Calculated properties

crystal & space group & case & theory & remark & result \\
\hline
cobalt monosilicide (CoSi) & P213 & randomly distributed C interstitials, 3.1 for every 100 sites of the host lattice, starting from ferromagnetic order, stationary atoms, mean over transport directions & LDA + Kubo-Greenwood on PBEsol geometries & not checked against measurements; unreliable and perhaps mostly an artifact, as the method gives even the perfect crystal a sizable resistivity; the host has few or slow carriers, so it may be off severalfold; the interstitials may not be on their most stable site; another site could change it twofold or more & spin-resolved residual resistivity for spin aligned with the starting magnetization 790 μΩ-cm; single-spin-channel residual resistivity ρ0 (spin antiparallel to the initial magnetisation) 790 μΩ-cm \\
alpha-quartz SiO2 & P3221 & C on O's site next to Mg on Si's site, in its lowest form at each charge & DD-r2SCAN & depends on the cell's size; not checked against measurements & relaxation volume ΔV_rel of the +1 charge state, Fermi energy at the valence band edge -33.1 Å³; V_rel (q = +1, EF = CBM) -12.4 Å³ \\
Mo3Si & Pm-3n & dissolved Cu, rich limits set by the pure elements or spontaneous vacancies, ignoring other compounds & PBEsol on r2SCAN geometries & the same calculation in r2SCAN missed its lab check; this route is in doubt & equilibrium activation energy Q for diffusion via Mo vacancies in the Mo-rich limit, measured from its lowest-energy site 5.86 eV; activation energy for Mo-vacancy-mediated diffusion at equilibrium under Si-rich conditions, referenced to the most stable site 3.53 eV \\
InF3(01-12) & - & reaction In(OH)3* → In vacancy + In(OH)3(g) at a top In atom (originally bonded to 6 F), 1.17 nm² cell & ωB97M-V//r2SCAN+rVV10 & not checked against measurements & E_des(etch product) 5.44 eV \\
monoclinic ZrO2 & P21/c & Nb on Zr's site next to a vacancy of O, charge +1, on the O site with 3 Zr at 2.05 to 2.16 Å & r²SCAN & the vacancy's electrons may be shared out unevenly & mean Bader charge per atom for 3 O atoms lying 3.1 Å from the defect center -1.32 e; Bader charge on a single O atom at 3.3 Å from the defect centre -1.36 e; mean Bader charge per atom for 3 O atoms lying 3.6 Å from the defect center -1.33 e; Bader charge on a single O atom at 3.9 Å from the defect centre -1.36 e; Bader charge on a single Zr atom at 4.0 Å from the defect centre 2.66 e; Bader charge on a single O atom at 4.1 Å from the defect centre -1.35 e \\
zinc-blende ZnS & - & zinc-site phosphorus (P_{Zn}), under the most favourable growth conditions for the dopant, Δμ_P = 0 eV and Δμ_Zn = -1.58 eV relative to the elemental phases & r2SCAN with HSE06 band edges & not checked against measurements & formation energy E_f of the defect with charge +2 for a Fermi level at the top of the valence band 0.18 eV; formation energy E_f of the defect with charge +1 for a Fermi level at the top of the valence band 0.93 eV; formation energy E_f of the defect with charge 0 for a Fermi level at the top of the valence band 2.74 eV; formation energy E_f of the defect with charge -1 for a Fermi level at the top of the valence band 5.35 eV; formation energy E_f of the defect with charge -2 for a Fermi level at the top of the valence band 8.49 eV; ΔHf (EF = E_VBM + Eg/2) 2.62 eV \\
Ge–Ge bond rupture on HF2⁻ attack in aqueous medium (germanium represented by the cluster Ge(GeH3)(OH)2–GeH3) & - & with 3 extra explicit water molecules and 1 M etchant, via an associative route & PBE0-D3(BJ)/SMD//B3LYP-D4 & this method missed its lab check; ωB97M-V's barriers for Ge and SiGe are far above those from measured etch rates & activation free energy at 25 °C (largest rise from the reactants or any earlier minimum) 112.3 kJ/mol; per-bond log10 TST rate (rate in s⁻¹) for 1 M etchant at T = 25 °C -6.9 \\
Si-rich hydrogenated amorphous silicon nitride (a-SiN:H, 13 at.% H, Si52N56H16 supercell) & - & reaction Si-H + NH3 → Si-NH2 + H2 of one molecule with one Si-H bond, at one 1.48 Å bond picked as typical, with the attacked Si bonded to H at 1.48, N at 1.75, N at 1.77 and Si at 2.41 Å, and the leaving H to 1 Si & rev-vdW-DF2 on r2SCAN+rVV10 geometries & not checked against measurements; the glass is a bond-switching model; other bonds change too & initial-state energy (molecule next to the bond) referenced to the free gas and the bare glass -0.51 eV \\
cubic strontium titanium oxide & - & strontium-site scandium (Sc_{Sr}) & r2SCAN with HSE06 band edges + a hydrogenic model with r2SCAN's band mass & less sure for a partly filled d or f shell; the host's gap is unsure; this method missed its lab check & (0/+1) thermodynamic transition level above the valence band edge 3.33 eV; (0/+1) thermodynamic transition level below the conduction band edge 0.00 eV \\
I-covered Au(100) at a coverage of 0.7 I atoms/nm², starting from the clean surface & - & removal of one surface atom as Au(g), in-plane supercell area: 1.34 nm2 & RPBE//r2SCAN+rVV10 & not checked against measurements; an upper bound & energy of removal at the most favourable site found, using surface ligands where any are needed 2.69 eV \\
clean Ge(100)-p(2×2) surface with asymmetric dimers & - & surface Ge atom (bonded to 3 Ge, and to Ta of the adsorbate; 0.2 Å below the adsorbate-free surface's top heavy atom) beside the adsorbed product of the step Ta(NMe2)5 → Ta(NMe2)4* + NMe2*, at a coverage of 0.78/nm² & PBEsol ΔSCF on r2SCAN+rVV10 geometries & its lab check passed, but had no case like this; a 3p hole stands in for the 3d one; the product may have lower forms & Ge 3d5/2 BE (vs. E_vac of the adsorbate-free surface, one-point calibration to experiment) 33.64 eV; ΔEB(Ge 3d5/2) relative to the substrate line -0.19 eV \\
vapor-phase protolysis NiCl2 + HN(CH3)2 -> Ni(N(CH3)2)Cl + HCl & - & - & CCSD(T)//ωB97X-D3(BJ) & the same calculation in ωB97M-V missed its lab check on transition metals' reaction enthalpies; a large T1 diagnostic & enthalpy change of the reaction at 298 K 53.0 kJ/mol \\
carborundum (SiC) & P63mc & C interstitial at the Si-core 90° basal Shockley partial dislocation, 4H polytype, Burgers vector 1/3⟨1-100⟩, line along ⟨11-20⟩, glide plane (0001), core structure: glide set, with the single-period reconstruction, one defect per 12.3 Å of line & r²SCAN & this method missed its lab check in Si; may include the metastable core's own relaxation & binding energy to the dislocation (positive = attractive) at a Fermi level 0.51 eV above the VBM 3.67 eV; binding energy to the dislocation (positive = attractive) at a Fermi level 2.07 eV above the VBM 4.39 eV \\
zinc-blende gallium(III) antimonide & - & gallium-site cadmium (Cd_{Ga}) & DD-RSH-CAM & - & shortest Cd–Sb bond length, q = 0 2.72 Å; Cd off-site displacement, q = 0 0.00 Å \\
amorphous oxide of In and Zn in the atomic ratio 2:1 & - & O atom (bonded to 4 In; 3.16 Å from the defect) at an O vacancy holding two H (charge 0; as two H on metals; the missing O was bonded to 4 In; nearest metals In at 1.9 Å, In at 2.1 Å, In at 2.4 Å, In at 2.6 Å and In at 3.4 Å) & r²SCAN & such values missed their lab check; a learned potential made the glass & C_Q(¹⁷O) 1.45 MHz; asymmetry ηQ of the quadrupole coupling tensor 0.53 \\
gas-phase ligand exchange SiH2I2 + Al(N(CH3)2)3 → SiHI2N(CH3)2 + AlH(N(CH3)2)2 & - & - & r2SCAN-D4//ωB97X-D3(BJ) & not checked against measurements; the saddle lies below the separated products; part of the path wasn't followed, so the barrier may be higher; a far lower saddle may exist & enthalpy of the singlet transition state relative to the separated reactants at 298 K -8.2 kJ/mol \\